First-principles data

the gas-phase ion-pair formation e⁻ + TaOF2 → TaF2⁺ + O⁻ + e⁻ was studied in r2SCAN-D4//ωB97X-D3(BJ) (remark: not checked against measurements), where its minimum energy thermochemically required for the reaction at 0 K equals 14.67 eV.

the gas-phase dissociative ionization e⁻ + SbO2 → SbO⁺ + O + 2 e⁻ was studied in CCSD(T)//ωB97X-D3(BJ) (remark: not checked against measurements), where its minimum energy thermochemically required for the reaction at 0 K equals 10.97 eV.

OAc⁻ formation from Pd(OAc)2 by gas-phase DEA with loss of neutral Pd(OAc) was studied in B2GP-PLYP-D3(BJ)//ωB97X-D3(BJ) (remark: not checked against measurements), where its minimum energy thermochemically required for the reaction at 0 K equals 0.27 eV.

the gas-phase DEA reaction GaCl2 + e⁻ → GaCl⁻ + Cl was studied in r2SCAN-D4//ωB97X-D3(BJ) (remark: not checked against measurements), where its minimum energy thermochemically required for the reaction at 0 K equals 1.92 eV.

the dissociative attachment process e + CF3CHFCHF2 → F⁻ + CHF2CHCF3 in the gas phase (parent molecule: 1,1,1,2,3,3-hexafluoropropane) was studied in B2GP-PLYP-D3(BJ)//ωB97X-D3(BJ) (remark: not checked against measurements), where its minimum energy thermochemically required for the reaction at 0 K equals 1.23 eV.

the reaction Si(SiH3)Cl2(g) + e⁻ → SiCl2(g) + SiH3⁺(g) + 2e⁻ was studied in B2GP-PLYP-D3(BJ)//ωB97X-D3(BJ) (remark: not checked against measurements), where its minimum energy thermochemically required for the reaction at 0 K equals 9.60 eV.

Within B2GP-PLYP-D3(BJ)//ωB97X-D3(BJ), the gas-phase dissociative ionization e⁻ + RhCp(N2) → RhCp⁺ + N2 + 2 e⁻ (remark: not checked against measurements; a ground state's spin is unsure) is found to have a minimum energy thermochemically required for the reaction at 0 K of 7.34 eV.

Within B2GP-PLYP-D3(BJ)//ωB97X-D3(BJ), the process Sn(O)H(g) + e⁻ → SnO(g) + H⁺(g) + 2e⁻ (remark: not checked against measurements) is found to have a minimum energy thermochemically required for the reaction at 0 K of 13.93 eV.